First-principles data

tetragonal Sr2AlNbO6 (No. 87) by PBEsol → calculated minimum vertical band gap 3.095 eV
Co3PtSi4 (R3) by optB88-vdW (remark: doubtful: it includes the strain energy of another functional's geometry) → formation enthalpy -0.38 eV per atom
tetragonal PbTiO3 (P4mm), -1.2% biaxial strain in the (110) plane by PBE → lattice constant a 3.824 Å, unit-cell parameter c 4.694 Å, mass density 7.331 g/cc, average nearest-neighbour interatomic distance 1.989 Å, min. Ti–1NN distance 1.748 Å, maximum distance from Ti to its first-shell neighbors 1.748 Å; vs experimental value: unstrained PbTiO3 (P4mm): density = 7.9 g/cm³ (single crystal); unstrained PbTiO3 (tetragonal perovskite, P4mm): a = 3.903, c = 4.144 Å (298 K)
hexagonal KSr2AsCl2 (No. 187) by PBE → average volume per atom 32.6 Å3/atom